First-principles data

| formula | symmetry | system | theory | remark | formation energy [eV] |
|---|---|---|---|---|---|
| Ga3PAs2 | P3m1 | neutral Ga vacancy (site 4 of 6), 36-atom cell, from the pure elements | r2SCAN | doubtful: a missing or small moment may come from starting with too little spin, or none | 3.6 |
| double perovskite Ca2CoWO6 | - | neutral vacancy on the tungsten sublattice (V_W), 40-atom cell, from the pure elements | PBEsol | doubtful | 7.1 |
| monoclinic Y4SiSbTe2 | P2/m, #10 | neutral silicon-on-tellurium antisite defect (Si_Te) (site 1 of 2), 32-atom cell, from the pure elements | HSE06 | doubtful: it includes the strain energy of another functional's geometry | 1.6 |
| rhombohedral La8Ge3AsTe4 | R-3m, #166 | neutral vacancy on the germanium sublattice (V_Ge), 32-atom cell, from the pure elements | r2SCAN | - | 3.0 |
| monoclinic La2NiZnO6 | C2/m, #12 | neutral vacancy on the nickel sublattice (V_Ni), 40-atom cell, from the pure elements | PBEsol | doubtful | 6.5 |
| LaRhPdGa2 | P4/nmm | neutral Rh vacancy, 30-atom cell, from the pure elements | rev-vdW-DF2 | doubtful: it includes the strain energy of another functional's geometry | 1.6 |
| tetragonal RuGa | P4/mmm, #123 | neutral vacancy on the gallium sublattice (V_Ga), under -1.5% of biaxial strain in the (001) plane, 32-atom cell, Ga-rich | LAK | doubtful: it includes the strain energy of another functional's geometry | 2.7 |
| monoclinic Ti4RhBi2 | C2/c, #15 | neutral vacancy on the titanium sublattice (V_Ti), 28-atom cell, from the pure elements | r2SCAN | - | 1.7 |
| tetragonal Nb8RhCo2Sb4 | I-42m, #121 | neutral vacancy on the antimony sublattice (V_Sb), 30-atom cell, from the pure elements | PBEsol | - | 2.4 |
| Zr4TiC5 | R-3m | neutral N interstitial, 30-atom cell, from the pure elements | HSE06 | doubtful: it includes the strain energy of another functional's geometry | 2.1 |
| tetragonal MgLa2Pd2 | P4/mbm, #127 | neutral helium interstitial (He_i), 30-atom cell, from the pure elements | SG4 | doubtful: it includes the strain energy of another functional's geometry | 1.3 |
| tetragonal Ni6SiS2 | I4mm, #107 | neutral nickel-on-silicon antisite defect (Ni_Si), 36-atom cell, from the pure elements | MACE-MPA-0 (machine-learned potential) | - | 2.1 |
| hexagonal NiAg2Al3 | P-6m2, #187 | neutral vacancy on the nickel sublattice (V_Ni), 24-atom cell, from the pure elements | PET-OMat-S (machine-learned potential) | - | 1.2 |
| Ga3PSb2 | P3m1 | neutral Sb vacancy (site 2 of 2), 24-atom cell, from the pure elements | LDA | doubtful: it includes the strain energy of another functional's geometry | 2.5 |
| LiSrP | P63/mmc | neutral Sr vacancy, 24-atom cell, from the pure elements | MACE-MPA-0 (machine-learned potential) | - | 3.3 |
| trigonal Ta2Sn2S7Se | P3m1, #156 | neutral sulfur-on-tin antisite defect (S_Sn) (site 2 of 2), 48-atom cell, from the pure elements | HSE06+D3(BJ) | doubtful: it includes the strain energy of another functional's geometry | 3.4 |
| tetragonal VNi2Al | P4/mmm, #123 | neutral vacancy on the vanadium sublattice (v_V), 32-atom cell, from the pure elements | r2SCAN | - | 2.3 |
| tetragonal Pb7SeTe6 | I4/mmm, #139 | neutral vacancy on the tellurium sublattice (V_Te) (site 3 of 3), 28-atom cell, from the pure elements | MACE-MPA-0 (machine-learned potential) | - | 1.6 |
| LaCoNi | P-6m2 | neutral N interstitial, 24-atom cell, from the pure elements | MACE-MPA-0 (machine-learned potential) | - | -1.1 |
| orthorhombic Hf3GaC | Cmcm, #63 | neutral hafnium interstitial (Hf_i), 30-atom cell, from the pure elements | SevenNet-l3i5 (machine-learned potential) | - | 4.2 |
| tetragonal CaCo2SiGe | I4mm, #107 | neutral vacancy on the calcium sublattice (V_Ca), 25-atom cell, from the pure elements | r2SCAN+SOC | - | 3.5 |
| Ba3Cr2S6 | R-3c | neutral Ba interstitial, 44-atom cell, from the pure elements | HSE06 | not the ground state; doubtful: it includes the strain energy of another functional's geometry | -0.5 |
| tetragonal Y3Zn2Ga | P4/mmm, #123 | neutral yttrium-on-zinc antisite defect (Y_Zn), 24-atom cell, from the pure elements | SevenNet-0 (machine-learned potential) | - | 1.5 |
| triclinic CdGa2Se2Te2 | P1, #1 | neutral vacancy on the gallium sublattice (V_Ga) (site 2 of 2), 35-atom cell, from the pure elements | SOGGA | doubtful: it includes the strain energy of another functional's geometry | 2.9 |
| trigonal PdAg2F6 | P-31m, #162 | neutral palladium-on-silver antisite defect (Pd_Ag), 27-atom cell, from the pure elements | SevenNet-0 (machine-learned potential) | - | 0.8 |
| W3MoS4Se2Te2 | P3m1 | neutral Se-on-S antisite (site 3 of 4), 48-atom cell, from the pure elements | rVV10 | - | 0.5 |
| Y8C3NS4 | R-3m | neutral S vacancy (site 2 of 2), 32-atom cell, from the pure elements | PBEsol | - | 4.6 |
| hexagonal Hf5Sn4 | P63/mcm, #193 | neutral vacancy on the tin sublattice (V_Sn) (8-fold site), 36-atom cell, Hf-rich | r2SCAN | - | -0.2 |
| tetragonal TiTa2W5 | I4/mmm, #139 | neutral vacancy on the titanium sublattice (V_Ti), 32-atom cell, from the pure elements | r2SCAN | - | 4.3 |
| tetragonal Sr2MgIr4Ge3 | P-4m2, #115 | neutral hydrogen interstitial (H_i), 30-atom cell, from the pure elements | PET-OMAD-S (machine-learned potential) | - | -0.2 |
| rhombohedral Al5PAsSb3 | R3m, #160 | neutral vacancy on the aluminum sublattice (V_Al) (next to 4 Sb), 40-atom cell, from the pure elements | HSE06 | doubtful: it includes the strain energy of another functional's geometry | 3.1 |
| orthorhombic Al4As3Sb | I212121, #24 | neutral vacancy on the antimony sublattice (V_Sb), 32-atom cell, from the pure elements | PBEsol | - | 3.1 |